Calculated properties

* Ta(NMe2)5 adsorbed on bare GaN(10-10), 0.55 intact molecules per nm²: RPBE-D3//r²SCAN+rVV10 (remark: not checked against measurements; at best metastable, as a reacted form is lower in r2SCAN+rVV10) ΔE_ads (negative means binding) -1.90 eV
* NbF5 adsorbed on Si-terminated NbSi2(10-12) precovered with 13.7 Si per nm², 1.53 nm² cell: rev-vdW-DF2 (remark: this method missed its lab check on clean surfaces; a ligand has nearly left the adsorbed molecule; the layer has a lower arrangement that the search missed) binding energy to the surface (negative if bound) -0.82 eV, coverage-induced change in adsorption energy from the clean surface (positive if weaker) -0.11 eV
* RhCl3 on Al/Rh-terminated RhAl(110) with 5.9 preadsorbed Cl atoms/nm², 1.01 nm² of surface per periodic cell: r²SCAN+rVV10//rev-vdW-DF2 (remark: the same calculation in rev-vdW-DF2 missed its lab check on clean surfaces; an adsorbed state may be short-lived) binding energy to the surface (negative if bound) -3.26 eV
* Ru(CH2CHCHCH2)(PhEt) adsorbed on Ru(0001) precovered with 5.0 O per nm², 1.59 nm² cell, PhEt: ethylbenzene: rev-vdW-DF2 (remark: this method missed its lab check on clean surfaces; a pose with a barely broken bond is lower; an adsorbed state may be short-lived) binding energy to the surface (negative if bound) -2.63 eV
* MoH2Cp2 adsorbed on Mo(321) precovered with 10.8 O per nm², 1.67 nm² of surface per periodic cell: optB88-vdW//rev-vdW-DF2 (remark: the same calculation in rev-vdW-DF2 missed its lab check on clean surfaces; an adsorbate's ring lies on the surface, and has nearly left its metal; an adsorbed state may be short-lived; it may split as it lands) binding energy to the surface (negative if bound) -1.40 eV, coverage-induced change in adsorption energy from the clean surface (positive if weaker) 2.92 eV
* HI on CH2CHCH2-precovered Rh(111) (3.0 CH2CHCH2/nm²), 1.01 nm² of surface per periodic cell: RPBE//rev-vdW-DF2 (remark: the same calculation in rev-vdW-DF2 missed its lab check on clean surfaces; an adsorbed state may be short-lived) binding energy to the surface (negative if bound) 0.32 eV, coverage-induced change in adsorption energy from the clean surface (positive if weaker) 0.47 eV
* Si2Cl6 adsorbed on hydroxylated wurtzite ZnO(0001), with 5.6 bridging OH per nm², coverage 0.92 per nm², intact: HSE06-D3//r²SCAN+rVV10 (remark: not checked against measurements; the slab has an unscreened polarization field; at best metastable, as a reacted form is lower in r2SCAN+rVV10; a bond of the surface opens) ΔE_ads (negative means binding) -2.42 eV
* adsorbed Si3H8 on the mixed Ru/Si-terminated (110) surface of CsCl-type RuSi with a precoverage of 7.2 Cl atoms per nm², 0.97 nm² of surface per periodic cell: r²SCAN+rVV10//rev-vdW-DF2 (remark: the same calculation in rev-vdW-DF2 missed its lab check on clean surfaces; the surface itself rearranges; the layer rearranges into a higher form than its reference, and a lower one may exist; it may split as it lands) binding energy to the surface (negative if bound) -2.23 eV
* HCl adsorbed on Al/Ir-terminated IrAl(110) precovered with 7.8 Cl per nm², 1.02 nm² cell: r²SCAN+rVV10//rev-vdW-DF2 (remark: the same calculation in rev-vdW-DF2 missed its lab check on clean surfaces) binding energy to the surface (negative if bound) -0.17 eV, coverage-induced change in adsorption energy from the clean surface (positive if weaker) 0.11 eV
* Ir(CH2CHCH2)3 on NH-precovered Ir(111) (3.7 NH/nm²), 1.61 nm² of surface per periodic cell: rev-vdW-DF2 (remark: this method missed its lab check on clean surfaces; the layer rearranges into a lower form than its reference; the search may have missed a lower arrangement of the layer) binding energy to the surface (negative if bound) -0.75 eV
* SiH2Cl2/iPr-dad-covered CoSi2(111) (Si-terminated, 0.7 iPr-dad/nm²), 1.49 nm² cell, iPr-dad: 1,4-diisopropyl-1,4-diazabutadiene: RPBE//rev-vdW-DF2 (remark: the same calculation in rev-vdW-DF2 missed its lab check on clean surfaces) binding energy to the surface (negative if bound) 0.19 eV
* CoCp2 adsorbed on Co/Si-terminated CoSi(100) precovered with 14.1 Si per nm², 1.56 nm² of surface per periodic cell: optB88-vdW//rev-vdW-DF2 (remark: the same calculation in rev-vdW-DF2 missed its lab check on clean surfaces) binding energy to the surface (negative if bound) -1.28 eV, coverage-induced change in adsorption energy from the clean surface (positive if weaker) 0.13 eV
* Ni(PF3)4 adsorbate on NiAl(100), Al-terminated: optB88-vdW//rev-vdW-DF2 (remark: the same calculation in rev-vdW-DF2 missed its lab check; some starts fell apart, so it may be short-lived) binding energy to the surface (negative if bound) -0.60 eV, energy of formation from Ni(s), HF(g), PH3(g) and H2(g) -8.65 eV
* WF6 adsorbed on GaAs(110) with one OH on each top Ga and one H on each top As, 0.74 intact molecules per nm²: RPBE-D3//r²SCAN+rVV10 (remark: not checked against measurements; the surface is metastable, as it has a lower form; at best metastable, as a reacted form is lower in r2SCAN+rVV10) ΔE_ads (negative means binding) -0.60 eV
* adsorbed HBr on bare Ag(111), 0.87 intact molecules per nm²: rev-vdW-DF2 (remark: the same calculation in r2SCAN+rVV10 missed its lab check) ΔE_ads (negative means binding) -0.22 eV
* Al(CH3)I2 adsorbed on Al/Cu-terminated θ-CuAl2(101): rev-vdW-DF2 (remark: this method missed its lab check; some starts fell apart, so it may be short-lived) binding energy to the surface (negative if bound) -1.68 eV, energy of formation from Al(s), CH4(g), HI(g) and H2(g) -2.98 eV
* TaCl5 on hydroxylated bixbyite In2O3(111) with 3.4 bridging OH per nm², 0.56 intact molecules per nm²: RPBE-D3//r²SCAN+rVV10 (remark: not checked against measurements; a bond of the surface opens) ΔE_ads (negative means binding) -2.52 eV
* SiCl4* on Si-terminated PtSi(011) (b < a < c) at a preadsorbed Pt coverage of 10.1 nm⁻², 1.58 nm² of surface per periodic cell: r²SCAN+rVV10//rev-vdW-DF2 (remark: the same calculation in rev-vdW-DF2 missed its lab check on clean surfaces) binding energy to the surface (negative if bound) -0.81 eV
* Al(CH3CH(CH2)CH3)3 adsorbed on Al/Sc-terminated Al3Sc(111) precovered with 2.0 Me-amd per nm², 2.03 nm² cell, Me-amd: N,N'-dimethylacetamidinate: RPBE//rev-vdW-DF2 (remark: the same calculation in rev-vdW-DF2 missed its lab check on clean surfaces) binding energy to the surface (negative if bound) 1.31 eV, coverage-induced change in adsorption energy from the clean surface (positive if weaker) 0.94 eV
* O2 adsorbed on the hydroxylated monoclinic ZrO2 (001) surface (7.5 bridging OH/nm²), 0.93 intact molecules per nm²: RPBE-D3//r²SCAN+rVV10 (remark: not checked against measurements) ΔE_ads (negative means binding) -0.09 eV
* SiHMe3 adsorbed on bare rutile TiO2(110), 0.87 intact molecules per nm²: rev-vdW-DF2//r²SCAN+rVV10 (remark: not checked against measurements; depends on the slab's thickness; at best metastable, as a reacted form is lower in r2SCAN+rVV10) ΔE_ads (negative means binding) -0.81 eV
* BCl3/4H-SiC(11-20) (bare), 0.93 intact molecules per nm²: ωB97M-V//r²SCAN+rVV10 (remark: the same calculation in r2SCAN+rVV10 missed its lab check; at best metastable, as a reacted form is lower in r2SCAN+rVV10) ΔE_ads (negative means binding) -3.31 eV
* adsorbed CO2 on Si(111):Cl with every surface Si site bearing one Cl, 0.87 intact molecules per nm²: rev-vdW-DF2//r²SCAN+rVV10 (remark: not checked against measurements) ΔE_ads (negative means binding) -0.12 eV
* EtOH adsorbed on Ge(111), with one H on each top Ge atom, 0.80 intact molecules per nm²: RPBE-D3//r²SCAN+rVV10 (remark: not checked against measurements) ΔE_ads (negative means binding) -0.22 eV
* Hf(NEtMe)4 adsorbed on fluorinated β-Ga2O3(010), with 2.9 terminal F and 8.7 bridging F per nm², coverage 0.49 per nm², intact: ωB97M-V//r²SCAN+rVV10 (remark: not checked against measurements; the surface is metastable, as it has a lower form; a bond of the surface opens) ΔE_ads (negative means binding) -3.87 eV
* MoCl5/N(CH3)2-covered tetragonal MoSi2(112) (Si-terminated, 3.2 N(CH3)2/nm²), 1.24 nm² of surface per periodic cell: r²SCAN+rVV10//rev-vdW-DF2 (remark: the same calculation in rev-vdW-DF2 missed its lab check on clean surfaces) binding energy to the surface (negative if bound) -2.78 eV
* HCOOH on a Si0.5Ge0.5(100) slab with Si-bound OH and Ge-bound H on each dimer, on alternating sides of the row, 0.82 intact molecules per nm²: r²SCAN+rVV10 (remark: not checked against measurements; one random arrangement of the alloy) ΔE_ads (negative means binding) -0.82 eV
* Mo(CO)6/β-Si3N4(0001) adsorption system, bare surface, 0.67 intact molecules per nm²: HSE06-D3//r²SCAN+rVV10 (remark: not checked against measurements; the surface is metastable, as it has a lower form; at best metastable, as a reacted form is lower in r2SCAN+rVV10) ΔE_ads (negative means binding) -5.53 eV